Computed values

nitrogen incorporated in place of oxygen in an amorphous Ga-Zn-O network (Ga-to-Zn ratio of 1 to 1), O site originally coordinated by two Ga at 1.84 and 1.89 Å and one Zn at 1.91 Å
functional: HSE06 (relaxed in HSE06)
remark: a learned potential made the glass; not checked against measurements, and a related check on crystals missed; one site in one model
effective correlation energy U: 0.39 eV

gaseous SiF3(NiPr2), name: (diisopropylamino)trifluorosilane
functional: ωB97M-V without VV10//ωB97X-D3(BJ)
remark: not checked against measurements
mean static electronic polarizability: 15.3 Å³

Cu [Fm-3m, cubic], Zr_Cu-H_i pair, 4.07 Å pair in a 108-site cell, 1 host atom common to both first shells, H–Cu coordination number 6
functional: PBEsol on rescaled r2SCAN geometries
remark: not checked against measurements
binding energy (positive if they attract): 0.016 eV

gaseous Al(N(CH3)2)2(MeCp), 10 Pa in N2 diluent (100 Pa)
functional: unimolecular rate theory on ωB97M(2)//PBE0-D3(BJ)
remark: the same calculation in ωB97M-V missed its lab check on main-group rates
log10 of an upper bound on the total one-step unimolecular decomposition rate in s⁻¹ (100 °C): -12.3
log10 of an upper bound on the total one-step unimolecular decomposition rate in s⁻¹ (200 °C): -6.2
log10 of an upper bound on the total one-step unimolecular decomposition rate in s⁻¹ (300 °C): -1.9
log10 of an upper bound on the total one-step unimolecular decomposition rate in s⁻¹ (400 °C): 0.6
temperature at which an upper bound on the total one-step unimolecular decomposition rate reaches 0.01 s⁻¹: 295 °C

an O vacancy near the interface of amorphous HfO2 on amorphous InGa3Zn2O8, 0.7 Å into the amorphous InGa3Zn2O8 from interface 1, total charge 0, reaction: the O vacancy + H2 → 2 H on its cations
functional: r2SCAN
remark: one path at one site in one model; an end point may not be fully relaxed; the products have a lower arrangement; not checked against measurements
reaction energy (final less initial state): 1.00 eV

amorphous InGaZnO4, 14 non-hydroxyl O atoms (those within 4 Å of the defect) at interstitial H (charge -1; as a hydroxyl; nearest metals Ga at 2.4 Å, Zn at 2.6 Å, In at 2.8 Å, Ga at 3.1 Å and Zn at 3.3 Å)
functional: r2SCAN
remark: not checked against measurements; a learned potential made the glass; metals trap two of the electrons, and in HSE06 such forms are almost never as stable as charge +1; includes a lasting rearrangement of the glass; without the cell's charged background, about 0.2 eV higher per unit of positive charge
mean initial-state O 1s binding-energy shift (relative to the same atoms without the defect): -0.06 eV

a-HfO2 (6.7 OH/nm²), hexafluoroacetylacetone (enol) adsorbed, A = 1.19 nm² per cell
functional: r2SCAN+rVV10
remark: not checked against measurements; one patch of a glass that a learned potential made
molecular adsorption energy (negative if bound): -1.21 eV

Ga-doped wurtzite Al0.75Sc0.25N with Ga on 16.7% of cation sites, (0001) film, equibiaxial strain -3%, one SQS realization, cell contents Al28Sc12Ga8N48
functional: r2SCAN+rVV10
remark: not checked against measurements
lattice constant a: 3.131 Å
lattice constant c: 5.190 Å

gas-phase dissociation MoO2(NMe2)2⁺ → MoO(NMe2)2⁺ + O
functional: ωB97M-V//ωB97X-D3(BJ)
remark: not checked against measurements
dissociation energy at 0 K: 4.86 eV

monoclinic (P21/c) HfO2 with La on 6.25% of the cation sites, Y on 6.25% of the cation sites and compensating vacancies on 3.12% of the O sites, stress-free, one quasi-random Hf28La2Y2O62 cell
functional: r2SCAN
remark: not checked against measurements
energy relative to the polar Pca21 phase: -26.9 meV per formula unit

P-for-Ti substitution at the (113) twin interface in TiSi2 with the C54 structure, substituted atom: Ti, distance to boundary plane: 4.2 Å, area per solute: 0.72 nm², axis convention: a < b < c
functional: r2SCAN
remark: not checked against measurements
segregation energy from a substitutional site in bulk TiSi2 (negative if bound): -0.86 eV

a-SiO2 (4.1 OH/nm²), etch step (*O)2SiF2 + H(g) → (*O)SiF2• + *OH (H• breaking the Si-O back bond, from the O side; once the site has reacted with 1 HF), site starting with two Si–F bonds (1.57, 1.58 Å) and two Si–O bonds (1.60, 1.61 Å) on one Si, rupture of the 1.61 Å bond, 1.45 nm² per cell
functional: transition-state theory on r2SCAN+rVV10
remark: this method missed its lab check on barriers; a lower path may exist; one patch of a glass that a learned potential made; one site of one small amorphous model; semilocal DFT tends to lower or remove radicals' barriers; the surface is metastable, as it has a lower form
log10 of the rate of crossing the barrier in s⁻¹ (from the gas at 1 Torr, per free site, 25 °C): -18.6
log10 of the rate of crossing the barrier in s⁻¹ (from the gas at 1 Torr, per free site, 250 °C): -8.5
log10 of the rate of crossing the barrier in s⁻¹ (from the gas at 1 Torr, per free site, 600 °C): -3.1